Calculated properties

The point defect Ir_Pt in platinum (Pt) (Fm-3m, #225) (1 in 27) was studied in DFT (r2SCAN), where its N(E) within ~0.4 eV of EF equals 1.469 states/eV per atom.